Calculated properties

r2SCAN + Boltzmann transport with a constant mean free path run on LaRh2B2C [I4/mmm], r2SCAN structure (remark: this method missed its lab check) finished: Hall carrier density at 295 K from the absolute value of the average Hall coefficient = 3.23 ×10²² cm⁻³, Hall mobility μ_H at 295 K per nanometer of mean free path = 1.33 cm²/Vs
LAK + Boltzmann transport with a constant mean free path run on ScRh3B [Pm-3m], r2SCAN structure (remark: the same calculation in r2SCAN missed its lab check) finished: Hall carrier density at 295 K from the absolute value of the average Hall coefficient = 5.38 ×10²² cm⁻³, Hall mobility μ_H at 295 K per nanometer of mean free path = 0.922 cm²/Vs
r2SCAN + Boltzmann transport with a constant mean free path run on Ni3Sn4 intermetallic [C2/m, no. 12], structure optimized with r2SCAN, axes chosen so that a > c > b (remark: this method missed its lab check; so anisotropic that a polycrystal's value can lie far from the mean) finished: Hall carrier density at 295 K from the absolute value of the average Hall coefficient = 1.83 ×10²² cm⁻³, Hall mobility μ_H at 295 K per nanometer of mean free path = 2.40 cm²/Vs
HSE06 + Boltzmann transport with a constant mean free path run on OsSi [Pm-3m], r2SCAN structure (remark: the same calculation in r2SCAN missed its lab check; the mean Hall coefficient's sign depends on the scattering that is assumed) finished: Hall carrier density at 295 K from the absolute value of the average Hall coefficient = 28.9 ×10²² cm⁻³, Hall mobility μ_H at 295 K per nanometer of mean free path = 0.139 cm²/Vs
r2SCAN + Boltzmann transport with a constant mean free path run on Ca4Pd4Si3 (calcium palladium silicide) [C2/c, no. 15], structure optimized with r2SCAN, axes chosen so that a > c > b (remark: this method missed its lab check; the bands' parts of the mean Hall coefficient nearly cancel, so unequal scattering could change even its sign) finished: Hall carrier density at 295 K from the absolute value of the average Hall coefficient = 2.31 ×10²² cm⁻³, Hall mobility μ_H at 295 K per nanometer of mean free path = 0.925 cm²/Vs
PBEsol + Boltzmann transport with a constant mean free path run on BaPtCd2 intermetallic [Cmcm, no. 63], DFT-r2SCAN optimised structure, a_0 < c_0 < b_0 (remark: the same calculation in r2SCAN missed its lab check; so anisotropic that a polycrystal's value can lie far from the mean) finished: Hall carrier density at 295 K from the absolute value of the average Hall coefficient = 4.03 ×10²² cm⁻³, Hall mobility μ_H at 295 K per nanometer of mean free path = 0.794 cm²/Vs
LAK + Boltzmann transport with a constant mean free path run on Zr2Rh [I4/mcm], r2SCAN structure (remark: the same calculation in r2SCAN missed its lab check; the lattice has imaginary phonons at 295 K in one or more functionals) finished: Hall carrier density at 295 K from the absolute value of the average Hall coefficient = 8.33 ×10²² cm⁻³, Hall mobility μ_H at 295 K per nanometer of mean free path = 0.685 cm²/Vs
r2SCAN + SOC + Boltzmann transport with a constant mean free path run on L12 Ga3Lu, cell and coordinates from the r²SCAN meta-GGA (remark: the same calculation in r2SCAN missed its lab check) finished: Hall carrier density at 295 K from the absolute value of the average Hall coefficient = 22.1 ×10²² cm⁻³, Hall mobility μ_H at 295 K per nanometer of mean free path = 0.308 cm²/Vs
r2SCAN + Boltzmann transport with a constant mean free path run on Nb4CoSi (niobium cobalt silicide) [P4/mcc, no. 124], cell and coordinates from the r²SCAN meta-GGA (remark: this method missed its lab check; the bands' parts of the mean Hall coefficient nearly cancel, so unequal scattering could change even its sign) finished: Hall carrier density at 295 K from the absolute value of the average Hall coefficient = 3.67 ×10²² cm⁻³, Hall mobility μ_H at 295 K per nanometer of mean free path = 1.05 cm²/Vs
r2SCAN + Boltzmann transport with a constant mean free path run on cubic NbSrO3, cell and coordinates from the r²SCAN meta-GGA (remark: this method missed its lab check) finished: Hall carrier density at 295 K from the absolute value of the average Hall coefficient = 2.02 ×10²² cm⁻³, Hall mobility μ_H at 295 K per nanometer of mean free path = 2.09 cm²/Vs
LAK + Boltzmann transport with a constant mean free path run on Ba2Pd5Ge4 [Cmce], r2SCAN structure, axes c < a < b (remark: the same calculation in r2SCAN missed its lab check; so anisotropic that a polycrystal's value can lie far from the mean) finished: Hall carrier density at 295 K from the absolute value of the average Hall coefficient = 3.01 ×10²² cm⁻³, Hall mobility μ_H at 295 K per nanometer of mean free path = 0.729 cm²/Vs
PBEsol + Boltzmann transport with a constant mean free path run on Y2Ni3Si5 (yttrium nickel silicide) [Ibam, no. 72], relaxed using the r2SCAN functional, c the shortest axis and b the longest (remark: the same calculation in r2SCAN missed its lab check) finished: Hall carrier density at 295 K from the absolute value of the average Hall coefficient = 0.754 ×10²² cm⁻³, Hall mobility μ_H at 295 K per nanometer of mean free path = 3.39 cm²/Vs
PBEsol + Boltzmann transport with a constant mean free path run on LuPdSn [P-62m], r2SCAN structure (remark: the same calculation in r2SCAN missed its lab check; so anisotropic that a polycrystal's value can lie far from the mean) finished: Hall carrier density at 295 K from the absolute value of the average Hall coefficient = 0.772 ×10²² cm⁻³, Hall mobility μ_H at 295 K per nanometer of mean free path = 3.72 cm²/Vs
r2SCAN + Boltzmann transport with a constant mean free path run on LuPtAs (lutetium platinum arsenide) [P63/mmc, no. 194], cell and coordinates from the r²SCAN meta-GGA (remark: this method missed its lab check; so anisotropic that a polycrystal's value can lie far from the mean) finished: Hall carrier density at 295 K from the absolute value of the average Hall coefficient = 1.16 ×10²² cm⁻³, Hall mobility μ_H at 295 K per nanometer of mean free path = 1.92 cm²/Vs
PBEsol + Boltzmann transport with a constant mean free path run on HfTe3 [P21/m], r2SCAN structure, axes b < a < c (remark: the same calculation in r2SCAN missed its lab check; without dispersion, so weakly bound layers or chains may lie too far apart; so anisotropic that a polycrystal's value can lie far from the mean; numerically unsure, as it hardly conducts in one direction) finished: Hall carrier density at 295 K from the absolute value of the average Hall coefficient = 0.598 ×10²² cm⁻³
HSE06 + Boltzmann transport with a constant mean free path run on Hf3Si2 (hafnium silicide) [P4/mbm, no. 127], cell and coordinates from the r²SCAN meta-GGA (remark: the same calculation in r2SCAN missed its lab check) finished: Hall carrier density at 295 K from the absolute value of the average Hall coefficient = 11.9 ×10²² cm⁻³, Hall mobility μ_H at 295 K per nanometer of mean free path = 0.326 cm²/Vs